Simulation summary

Q: What does PBEsol give for a neutral strontium self-interstitial in SrSnMoO<sub>6</sub> (P312, #149) (27 atoms per supercell, pure elements as reference) (remark: doubtful)?
A: The E<sub>form</sub> is -2.26 eV.

Task: estimate the LDA result for a neutral zinc self-interstitial in zinc blende ZnS (supercell of 32 atoms, under zinc-rich conditions).
Answer: E<sub>form</sub> 3.91 eV

Task: estimate the PBEsol result for a neutral indium-on-chlorine antisite defect in Pd<sub>3</sub>In<sub>2</sub>PCl (R3m, #160) (28 atoms per supercell, pure elements as reference).
Answer: E<sub>form</sub> 0.82 eV

Q: What does SevenNet-0 (machine-learned potential) give for a neutral vacancy on the boron sublattice in WB (C2/c, #15) (supercell of 32 atoms, under boron-rich conditions)?
A: The E<sub>form</sub> is 0.59 eV.

Q: What does AM05 give for a neutral Li-on-Ge antisite in LiB4Ge (Pmmm) (24-atom cell, from the pure elements) (remark: doubtful: it includes the strain energy of another functional's geometry)?
A: The E<sub>form</sub> is -1.36 eV.

Task: estimate the PBE result for a neutral Pt vacancy (4-fold site) in NaPt2Se3 (P63mc) (24-atom cell, from the pure elements) (remark: doubtful: it includes the strain energy of another functional's geometry).
Answer: E<sub>form</sub> 1.57 eV

Q: What does r2SCAN give for a neutral vacancy on the silicon sublattice (site 10 of 13) in GeSi<sub>13</sub> (R3m, #160) (supercell of 42 atoms, under silicon-rich conditions) (remark: doubtful: it includes the strain energy of another functional's geometry)?
A: The E<sub>form</sub> is 3.98 eV.

Q: What does PBE give for a neutral vacancy on the silicon sublattice (site 1 of 2) in ordered Ge<sub>0.5</sub>Si<sub>2.5</sub>N<sub>4</sub> (I-4, #82) (28 atoms per supercell, pure elements as reference)?
A: The E<sub>form</sub> is 10.12 eV.